We ran r2SCAN+U on F3KTi (R-3c) (remark: the magnetic order is undecided) and found that its largest atomic moment is 1.40 μB and its magnetisation is 0.00 T. When Ca3PN (Pnma) is calculated with r2SCANh, the energy of formation is -1.2 eV/atom. When Co2F10Mn3 (C2/m) is calculated with r2SCAN+U, the density is 4.19 g/cm³ and the energy above competing phases is 22 meV/atom. When Ba2Bi2Cd (Ibam) is calculated with DFT (PBEsol), the volume is 38 Å³/atom.